First-principles data

At the SevenNet-0 (machine-learned potential) level, Cd1 Zn9 (Amm2) (ε_biax = +0.75% in the (001) plane) shows a strain energy per atom of 0.189 meV atom⁻¹ and an average of the two in-plane principal stresses (tension taken as positive) of 0.240 GPa. At the r2SCAN+rVV10 level, layered perovskite La2Ag2Ti3O10 shows a computed E_gap of 1.70 eV. At the PET-OMat-S (machine-learned potential) level, C1 Ge1 Sn2 (R3m) shows a shear modulus (VRH average) of 29.90 GPa, a modulus of elasticity (Hill average) of 77.33 GPa, a C11 of 95.90 GPa, a C12 of 41.79 GPa, a C13 of 40.77 GPa and a C33 of 125.2 GPa. At the DFT-PBE level, Cd1 O3 Sn1 (R32) (ε_biax = +2% in the (11-20) plane) (remark: doubtful: the gap is so narrow that the bands may be inverted) shows a hole effective mass (harmonic mean over directions) of 1.465 m_e. According to HSE06@PBE, Ga4 S1 Se3 (P3m1) has a computed E_g^dir of 1.688 eV. At the MACE-MPA-0 (machine-learned potential) level, a nanosheet of S1 Se3 Zr2 (biaxially strained in plane by +1.5%) shows a strain energy per atom of 4.282 meV atom⁻¹ and an avg. in-plane σ_2D (tension > 0) of 1.069 N/m. At the PBE+D3(BJ) level, Al1 B1 N1 P1 (P-6m2) (biaxially strained by +1.5% in the (0001) plane, cell otherwise fixed) shows a strain energy per atom of 11.20 meV atom⁻¹ and an average of the two in-plane principal stresses (tension taken as positive) of 8.332 GPa. According to PET-MAD-S 1.6 (machine-learned potential), Cu1 N2 Sb1 (I-42d) has an atomic volume of 13.2 Å^3/atom.